With r²SCAN+rVV10, we obtain for Rb4BiPu3Se8 in R-3m a m*_DOS (electrons) of 16 m_e, a conduction-band effective DOS at 300 K of 1.6e+21 cm^-3, a gap to the next-higher conduction band in the same spin channel of 0.00 eV, an absolute energy difference between the majority- and minority-spin conduction band edges of 0.66 eV, a hole density-of-states effective mass of 22 m_e and an effective density of states at the valence band edge at 300 K of 2.5e+21 cm^-3.
Calculations on Cs2Hg2UBr6 in #12 with r²SCAN+rVV10 yield a m*_DOS (electrons) of 14 m_e, a conduction-band effective DOS at 300 K of 1.4e+21 cm^-3, a gap to the next-higher conduction band in the same spin channel of 0.00 eV, an absolute energy difference between the majority- and minority-spin conduction band edges of 0.85 eV, a mh* of 33 m_e and a hole density-of-states effective mass of 9.6 m_e.
Calculations on Y2(SO4)3 in C2/c with r²SCAN yield a m*_DOS (electrons) of 12 m_e, a conduction-band effective DOS at 300 K of 1.1e+21 cm^-3, an energy separation to the next conduction band of 0.00 eV, a mh* of 13 m_e, a hole density-of-states effective mass of 12 m_e and an effective density of states at the valence band edge at 300 K of 1e+21 cm^-3.
Calculations on RbZnRuBr6 in #149 with r²SCAN+rVV10 yield a m*_DOS (electrons) of 2.7 m_e, a conduction-band effective DOS at 300 K of 1.1e+20 cm^-3, a gap to the next-higher conduction band in the same spin channel of 1.33 eV, an absolute energy difference between the majority- and minority-spin conduction band edges of 1.25 eV, a mh* of 6.3 m_e and a hole density-of-states effective mass of 5.3 m_e.